{"formula": "Si–Si bond scission in Si(SiH3)2(OH)-SiH3 (Si cluster model) by aqueous HF in the presence of HCl", "case": "microsolvated by 3 additional H2O, c(preassociated etchant) = 1 mol/L, associative path", "xc": "PBE0-D3(BJ)/SMD//B3LYP-D4", "remark": "this method missed its lab check", "Gibbs energy of activation at 25 °C taken as the largest increase from the reactants or any preceding minimum [kJ/mol]": 122.1, "log10 k (Eyring, per bond, k in s⁻¹, 25 °C, 1 M preassociated etchant)": -8.6}
{"formula": "regular Si-O bond near the interface of SiO2 on the polar faces of 4H-SiC", "case": "0.1 Å into the amorphous SiO2 from interface 1, the Si face, (0001), of 4H-SiC against SiO2, total charge 0, reaction: Si-O + H2 → Si-H + H-O", "xc": "r2SCAN+rVV10", "remark": "one path at one site in one model; the reactants have a lower arrangement; not checked against measurements", "barrier for the forward reaction [eV]": 1.25, "reaction energy ΔEr (EFS − EIS) [eV]": 0.48}
{"formula": "gas-phase dissociative electron attachment e⁻ + CoCl2(tmeda) → CoCl(tmeda) + Cl⁻", "case": "tmeda: tetramethylethylenediamine", "xc": "ωB97M-V//ωB97X-D3(BJ)", "remark": "not checked against measurements", "thermochemical onset at 0 K [eV]": 0.71}
{"formula": "vacancy-compensated Sm-doped Pca2₁ Hf0.5Zr0.5O2, Sm on 12.5% of cation sites and vacancies on 3.12% of O sites", "case": "stress-free, Hf14Zr14Sm4O62 SQS supercell, one configuration", "xc": "LDA", "remark": "not checked against measurements; the polar phase is strongly distorted", "average high-frequency dielectric constant ε∞": 5.21}
{"formula": "Ir self-adatom on fcc Ir(311)", "case": "supercell enlarged to 165 sites, unreconstructed", "xc": "PBEsol", "remark": "not checked against measurements", "E_f (relative to bulk) [eV]": 0.48}
{"formula": "tetragonal (P42/nmc) phase of Hf0.5Zr0.5O2 doped with Al on 6.25% of cation sites, with 1.56% of the O sites vacant for charge compensation", "case": "coherent with the (111) plane of the polar phase at -3% biaxial strain, in its own most stable orientation, one SQS supercell (Hf15Zr15Al2O63)", "xc": "r2SCAN", "remark": "not checked against measurements; the tetragonal cell is distorted, and is tetragonal only on average", "pseudocubic short-axis length [Å]": 5.073, "second-longest pseudocubic lattice parameter [Å]": 5.087, "longest pseudocubic lattice parameter [Å]": 5.295}
{"formula": "low-density a-InGaZnO4 model with ρ = 5.24 g·cm⁻³", "case": "O atom (neighbours In at 2.13 Å (which has 5 O), In at 2.15 Å (6 O), In at 2.16 Å (6 O)), quenched structure 2, no defects, broadening of 1 eV, energy axis shifted so the ZnO peak matches experiment", "xc": "LAK with a full core hole on r2SCAN geometries", "remark": "such values missed their lab check; a learned potential made the glass", "O K-edge onset energy (σ = 0.25 Mb) [eV]": 531.33, "centroid energy of the O K-edge absorption spectrum between 528 and 548 eV [eV]": 538.14, "energy position of peak 1 of 3 in the O K-edge X-ray absorption near-edge structure [eV]": 533.3, "O K-edge absorption peak energy (2nd of 3 peaks) [eV]": 538.3, "O K-edge absorption peak energy (3rd of 3 peaks) [eV]": 543.8}
{"formula": "bare Ru(0001)", "case": "reaction Ta(NMe2)5 → C10H29N5Ta* + H* (by C-H scission; Ta(NMe2)5 = pentakis(dimethylamido)tantalum) at a full inhibitor layer of aniline (bound by aniline → C6H6N* + ½ H2; 1.9 per nm²), less one molecule per cell,, 1.57 nm² cell, gas at 10 Pa", "xc": "transition-state theory on rev-vdW-DF2//r2SCAN+rVV10", "remark": "not checked against measurements; assumes that the H is carried off; with estimated vibrations", "log10 of net reaction events per site per second at 150 °C, disregarding competing reactions": 2.6, "log10 of net reaction events per site per second at 250 °C, disregarding competing reactions": 0.9, "log10 of net reaction events per site per second at 350 °C, disregarding competing reactions": -0.2}
{"formula": "amorphous SiO2 with 4.1 OH per nm²", "case": "reaction [C3H8Si]H* + RuO4 → [C3H8Si]ORuO2(OH)* at a full inhibitor layer of (dimethylamino)trimethylsilane (bound by SiMe3(NMe2) + H* → SiC3H9* + C2H7N; 2.8 per nm²), 1.45 nm² cell, gas at 10 Pa", "xc": "transition-state theory on r2SCAN+rVV10", "remark": "not checked against measurements; an unconfirmed saddle; one patch of a glass that a learned potential made; the slab has a lower form; with estimated vibrations", "Arrhenius parameter Ea for the rate constant from the adsorbed state at 250 °C [eV]": 1.18, "log10 of the forward prefactor in s⁻¹ at 250 °C, with the adsorbed state as the initial state": 12.0, "log10[k(250 °C)/s⁻¹] for the adsorbed precursor state reacting": 0.6, "log10 of the backward rate constant (s⁻¹) at 250 °C": -1.9, "log₁₀ of the forward reaction rate per surface site (s⁻¹) at 250 °C, back reaction ignored": -7.3}
{"formula": "La3Sn5 intermetallic", "sg": "Cmcm", "case": "relaxed using the r2SCAN functional, b the shortest axis and c the longest", "xc": "LAK + Boltzmann transport with a constant relaxation time", "remark": "the same calculation in r2SCAN missed its lab check on Hall coefficients for a constant mean free path", "normal Hall coefficient at 295 K (low field along a, negative for n-type conduction) [×10⁻¹⁰ m³/C]": -6.39, "low-field ordinary Hall constant at 295 K for a field applied along the b direction (positive if hole-like) [×10⁻¹⁰ m³/C]": -13.6, "low-field ordinary RH (295 K, H ∥ c) [×10⁻¹⁰ m³/C]": -5.39, "ordinary Hall effect (OHE) coefficient averaged over orientations at 295 K (weak field, negative for electrons) [×10⁻¹⁰ m³/C]": -8.46}
{"formula": "thermal AB-cycle ALD of Mo3Si (A = Mo(CO)6, B = Si3H8) on Si-terminated Mo3Si(110)", "case": "doses: 10 Pa for 2 s then 100 Pa for 10 s, with 5 s purges", "xc": "a mean-field microkinetic model on r2SCAN+rVV10//rev-vdW-DF2 (worse than guessing on published processes)", "remark": "this model missed its lab check; growth from the precursor alone may be false; the model has no sink for the precursor's carbon, so any that stays limits growth; no growth of Mo3Si; that may be false, as this functional puts deposition too far uphill", "net areal density of Mo atoms added per cycle at 400 °C [atoms/nm²]": 0.025, "net areal density of Si atoms added per cycle at 400 °C [atoms/nm²]": 0.051}
{"formula": "freestanding (110)-oriented tetragonal HfO2 (P42/nmc) thin film with a thickness of 6 cation layers", "case": "3.6 × 3.6 × 5.2 Å cell setting, bare surfaces, lateral lattice parameters relaxed under symmetry constraints, areas from the unrelaxed slab", "xc": "r2SCAN+rVV10", "remark": "not checked against measurements; keeps its phase only while its symmetry is held", "average bond length of 2-fold coordinated surface O [Å]": 2.02, "mean Bader charge of 2-coordinate oxygen at the surface [e]": -1.27, "average bond length of 4-fold coordinated surface O [Å]": 2.22, "mean Bader charge of 4-coordinate oxygen at the surface [e]": -1.33}
{"formula": "tetragonal (P42/nmc) HfO2 with Mg on 3.12% of the cation sites and compensating vacancies on 1.56% of the O sites", "case": "clamped to the polar phase's (001) plane at 0% biaxial strain, in its own lowest orientation, one quasi-random Hf31MgO63 cell", "xc": "r2SCAN+rVV10", "remark": "the tetragonal cell is distorted, and is tetragonal only on average; the atoms moved further after the cell was relaxed, which leaves some stress", "volume per cation [Å³]": 33.16, "σ∥ (mean in-plane stress, tensile positive) [GPa]": 0.2}
{"formula": "(001)-oriented rock-salt SrO/BaO superlattice", "case": "(m, n) = (1, 1) cation layers, stress σ = 0, space group P4/mmm", "xc": "r2SCAN+rVV10", "remark": "not checked against measurements; its symmetry isn't settled", "O weight at the valence band maximum (VBM)": 0.86, "Ba weight at the valence band maximum (VBM)": 0.14, "strontium character of the conduction-band-edge states": 0.60, "barium character of the conduction-band-edge states": 0.38}
{"formula": "amorphous In-Ga-Zn oxide (In:Ga:Zn = 1:1:2)", "case": "Zn atom (bonded to 4 O; 3.88 Å from the defect) at an O vacancy holding two H (charge +2; as one H on metal and a hydroxyl; the missing O was bonded to 2 In and 2 Zn; nearest metals Zn at 1.8 Å, In at 2.1 Å, In at 2.4 Å, Zn at 3.0 Å and Ga at 3.4 Å)", "xc": "LAK on r2SCAN geometries", "remark": "such values missed their lab check; a learned potential made the glass", "⁶⁷Zn quadrupolar coupling constant C_Q [MHz]": -4.9}
{"formula": "gaseous (1,5-cyclooctadiene)dimethylplatinum (PtMe2(cod))", "case": "Pt atom (bonded to 6 C), isolated molecule", "xc": "PBEsol ΔSCF on r2SCAN+rVV10 geometries", "remark": "its lab check passed, but lacked some of these elements; its calibration, in a metal, may not carry over; less sure for a transition metal in a compound", "EB(Pt 4f7/2) (E_vac = 0, calibrated to one experimental line) [eV]": 78.00}
{"formula": "reaction CuCl* + H* → Cu* + HCl* on Al-terminated θ-CuAl2(001)", "xc": "rev-vdW-DF2", "remark": "this method puts whole depositions too far uphill; the surface itself rearranges", "reaction energy E_rxn, non-interacting separate adsorbates [eV]": 1.49}
{"formula": "3 O atoms per nm² between two MnP-type PtSi(010) crystals", "case": "bottom layer named first, in-plane close-packed directions parallel", "xc": "PBEsol+SOC + Landauer transport", "remark": "the same calculation in r2SCAN missed its lab check on sharp joins of pure metals; an idealized interface; a lower structure may exist", "resistance-area product [fΩ m²]": 2.40, "mean electron reflectance [%]": 49.1, "Landauer–Büttiker conductance per unit area [×10¹⁵ S/m²]": 0.2045}
{"formula": "the reaction Ti(CH3CH(CH3)O)2(NH2)* → Ti(CH3CH(CH3)OH)(CH3CH(CH3)O)(NH)* on N/Ti-terminated TiN(100)", "xc": "harmonic transition-state theory on optB88-vdW//rev-vdW-DF2", "remark": "the same calculation in rev-vdW-DF2 missed its lab check on barriers", "base-10 logarithm of the forward reaction rate constant in s⁻¹ at 200 °C": -4.8, "base-10 logarithm of the forward reaction rate constant in s⁻¹ at 300 °C": -1.7, "base-10 logarithm of the forward reaction rate constant in s⁻¹ at 400 °C": 0.5, "log10(k_−1/s⁻¹), reverse step, T = 300 °C": 12.4}
{"formula": "wurtzite AlN", "case": "Si_Al–V_Al complex, most stable configuration of each charge state", "xc": "HSE06", "remark": "not checked against measurements", "ε(0/−) − Ev [eV]": 2.01, "pressure derivative of the (0/-1) level position above the valence-band maximum [meV/GPa]": 4, "pressure coefficient of EC − ε(0/-1) [meV/GPa]": 40}
{"formula": "gas-phase dissociative ionization e⁻ + TiCpCl → TiCp + Cl⁺ + 2 e⁻", "xc": "CCSD(T)//ωB97X-D3(BJ)", "remark": "not checked against measurements; a ground state's spin is unsure", "thermochemical onset at 0 K [eV]": 18.41}
{"formula": "ligand dissociation AlH(N(CH3)3)* → AlH* + N(CH3)3* on the Al/Co-terminated (110) facet of CoAl", "xc": "rev-vdW-DF2", "remark": "further bonds break past the saddle", "transition-state Al–N bond length for the bond being broken [Å]": 3.55, "magnitude of the imaginary vibrational wavenumber at the saddle point, slab kept rigid [cm⁻¹]": 51, "net atomic Bader charges summed over the adsorbate in the transition state [e]": 0.56, "zero-point energy contribution to the forward activation barrier [eV]": -0.12}
{"formula": "the second transition state in the aqueous cleavage of the Si-Si bond of SiH2(OH)-Si(OH)3 (a cluster model of silicon) by water", "case": "3 further explicit waters, in pure water, associative path; at this point: Si-Si breaks", "xc": "B3LYP-D4/C-PCM", "Si–Si distance to the leaving group [Å]": 2.963, "abs(ν_imag) [cm⁻¹]": 88}
{"formula": "(dimethylamino)trimethylsilane adsorbed on clean W(110)", "case": "associative (non-dissociative) adsorption at 0.88 nm⁻²", "xc": "rev-vdW-DF2", "remark": "the same calculation in r2SCAN+rVV10 missed its lab check", "binding energy to the surface (negative if bound) [eV]": -1.13}